Calculated properties

ordered PbS₀.₆Se₀.₄ (C2/m), V_Pb× (site 3 of 3), pure-element reservoirs, 30-atom supercell; r2SCAN; formation energy: 2.52 eV
Sb₂Se₂Te (R3̄m), V_Sb×, pure-element reservoirs, 35-atom supercell; PBE+D3(BJ); formation energy: 1.68 eV
MoSeTe (P6̄m2), Se_Te×, pure-element reservoirs, 24-atom supercell; rev-vdW-DF2; formation energy: -0.71 eV
NbTiS₄ (P6̄m2), Ti_Nb×, pure-element reservoirs, 24-atom supercell; r2SCAN+D3(BJ); formation energy: -0.26 eV
YAlO₃ (R32), V_O× (next to 2 Al and 2 Y), pure-element reservoirs, 40-atom supercell; LDA (remark: doubtful: it includes the strain energy of another functional's geometry); formation energy: 7.21 eV
ordered Hf₀.₅Zr₀.₅S₁.₅Te₀.₅, S_Te× in a sheet, pure-element reservoirs, 36-atom supercell; PBEsol; formation energy: -1.08 eV
Ge₂Si₅ (P1), Ge_Si× (site 9 of 10), 28-atom cell, Si-rich growth conditions; PET-OMat-S (machine-learned potential); formation energy: -0.02 eV
InGaAlSb₃ (P3m1), V_Al×, pure-element reservoirs, 24-atom supercell; PET-OMat-S (machine-learned potential); formation energy: 1.86 eV